Computed values

HF on clean β-Ga2O3(010), coverage 0.73 per nm², reacted: split into F (on Ga) and H (on O), 1 F-H bond opened / RPBE-D3//r2SCAN+rVV10 (remark: not checked against measurements; the surface is metastable, as it has a lower form) / reactive adsorption energy E_ads vs. gas-phase adsorbate (more negative = stronger binding): -2.04 eV
orthorhombic Pca2_1 HfO2 with La and Ce on 12.5% and 6.25% of the cation sites and compensating V_O on 3.12% of the O sites, fully relaxed Hf26La4Ce2O62 supercell, one special quasi-random structure / HSE06 (remark: not checked against measurements; the polar phase is strongly distorted) / arithmetic mean of the Voigt and Reuss bulk moduli: 191 GPa / VRH shear modulus: 89 GPa
HfNI2 adsorbed on the Hf/N-terminated HfN(100) surface / rev-vdW-DF2 (remark: this method missed its lab check; the program warned about an electronic state) / energy of formation from Hf(s), HI(g), NH3(g) and H2(g): -5.50 eV
interface between bcc molybdenum (110) and fcc iridium (111), written bottom/top, 11:12 surface unit cells matched, mismatch strain up to 1.8%, each crystal twisted by 13° from the previous one (close-packed rows) / r²SCAN (remark: an idealized interface) / net charge per unit area of the bottom Mo from Bader analysis: 4.9 e/nm² / areal Bader charge density of the top Ir: -4.9 e/nm²
elemental silicon-I, F–Te defect pair (F_i–Te_Si), charge +1, C3v symmetry, local vibrational mode: the only one, mainly a stretch of Si-F / r²SCAN / harmonic vibrational frequency: 614 1/cm / vibrational wavenumber in the harmonic approximation using a cell with 64 sites and a single k point: 606 1/cm / harmonic LVM frequency ω with one ³⁰Si instead of ²⁸Si at a distance of 1.70 Å from the defect F atom: 607 1/cm
gas-phase reaction [Lu(OEt)3]2 → 2 Lu(OEt)3 / PBE0-D3(BJ) (remark: not checked against measurements) / enthalpy of dissociation at 298 K: 294.0 kJ mol⁻¹ / reaction entropy change at 298 K, 1 bar: 272 J/(mol K)
aqueous cleavage of the Hf-O bond of Hf(OH)3-OZr(OH)3 (a cluster model of doped or mixed HfO2) by H2O2 (keeping its O-O bond), 3 added explicit waters, c(etchant) = 1 mol/L, via initial addition of the new group to the metal / PBE0-D3(BJ)/SMD//B3LYP-D4 (remark: this method missed its lab check; the metal has fewer neighbors than in many solids, so may react far more easily than its film; the metal may hold too few waters; ωB97M-V's barriers on metals are below measured ones; forms with a further bridge, which can be much lower, were left out) / Gibbs free energy barrier at 25 °C (largest rise from the reactants or any preceding minimum): 50.5 kJ mol⁻¹ / log10(k_Eyring/s⁻¹) per bond at 25 °C with 1 mol/L etchant: 4.0
gas-phase dissociation HtBu-amd → (CH3)3CNHC(CH2)NC(CH3)3 + H, parent molecule: N,N'-di-tert-butylacetamidine / r2SCAN-D4//ωB97X-D3(BJ) (remark: not checked against measurements) / BDE(0 K): 3.85 eV
C2H4* → 2 CH2* on Mo(111) / r2SCAN+rVV10//rev-vdW-DF2 (remark: the same calculation in rev-vdW-DF2 missed its lab check) / activation energy from the adsorbed reactant: 0.99 eV / transition-state level on the energy profile, with the gas-phase reactant as zero: -0.80 eV
3C-SiC [F-43m], La on Si's site, charge -1, no free-carrier scattering, 1e20 defects/cm³ / r2SCAN + T-matrix and Boltzmann transport (remark: this method missed its lab check on dopants that give free carriers; the defect's scattering is probably a little low) / mean defect-induced phonon scattering rate at 2 THz: 4.9 ns⁻¹ / mean defect-induced phonon scattering rate at 3 THz: 630 ns⁻¹ / mean defect-induced phonon scattering rate at 4 THz: 160 ns⁻¹ / mean defect-induced phonon scattering rate at 6 THz: 70 ns⁻¹ / mean defect-induced phonon scattering rate at 8 THz: 110 ns⁻¹ / mean defect-induced phonon scattering rate at 12 THz: 83 ns⁻¹
isolated system of one neutral lanthanum atom and one neutral tantalum atom, lowest state found, classical two-body scattering using the repulsive portion of V(R), COM collision energy / scalar-relativistic r2SCAN (remark: not checked against measurements) / cross section for momentum transfer at an energy of 100 eV: 5.55 Å² / cross section for momentum transfer at an energy of 300 eV: 3.68 Å² / cross section for momentum transfer at an energy of 1000 eV: 2.14 Å² / cross section for momentum transfer at an energy of 3000 eV: 1.21 Å²
substitutional Sb at a site 5.4 Å below the Cu(100) surface / BEEF-vdW on rescaled rev-vdW-DF2 geometries (remark: the same calculation in rev-vdW-DF2 missed its lab check on pure metals) / substitutional impurity formation energy (μ_Sb set by gaseous SbH3 minus 3/2 H2, μ_Cu by bulk solid Cu): -0.86 eV
H2S adsorbed on fluorinated wurtzite ZnO(10-10), with 11.9 F per nm², coverage 0.75 per nm², intact / r2SCAN+rVV10 (remark: not checked against measurements; the surface is metastable, as it has a lower form; a bond of the surface opens) / adsorbate binding energy E_b (more negative = stronger binding): -0.85 eV
cubic SiC (3C, F-43m) with 3.12% of the carbon atoms replaced by indium (1.5×10²¹ cm⁻³), periodically doped with neutral impurities, r2SCAN cell parameters from before doping, excluding SOC / r²SCAN (remark: not checked against measurements) / net magnetic moment per dopant: 1.01 μB / on-site magnetic moment of indium: 0.23 μB / magnetic moment on the neighbours of In: 0.19 μB
isolated system of one neutral phosphorus atom and one neutral mercury atom, lowest-energy electronic solution found, vs. two non-interacting atoms / scalar-relativistic r2SCAN (remark: not checked against measurements) / pair potential V(r) at r = 1.2 Å: 56.27 eV / pair potential V(r) at r = 1.3 Å: 36.60 eV / pair potential V(r) at r = 1.4 Å: 23.81 eV / pair potential V(r) at r = 1.5 Å: 15.38 eV / pair potential V(r) at r = 1.6 Å: 9.788 eV / pair potential V(r) at r = 1.8 Å: 3.723 eV
*Al(CH3CH(CH2)CH3)2 + *TiCl4 → *Al(CH3CH(CH2)CH3)2Cl + *TiCl3 step over the Al-terminated γ-TiAl (110) facet / harmonic transition-state theory on rev-vdW-DF2 (remark: this method missed its lab check on barriers; the program warned about an electronic state; a lower minimum lies just before the saddle) / log10 of the forward rate constant in s⁻¹ at 200 °C, per site at unit coverages: 8.1 / log10 of the forward rate constant in s⁻¹ at 300 °C, per site at unit coverages: 8.9 / log10 of the forward rate constant in s⁻¹ at 400 °C, per site at unit coverages: 9.5